Calculated properties

compound & symmetry & theory & bulk modulus B0 [GPa] \\
\hline
Mo3Te4 & R-3 & r2SCAN+rVV10 & 43 \\
yttrium tritelluride & Cmcm & r2SCAN+rVV10 & 46 \\
silver metagermanate & P2_12_12_1 & r²SCAN & 89 \\
AlC2Ta3 MAX phase & - & PBEsol & 237 \\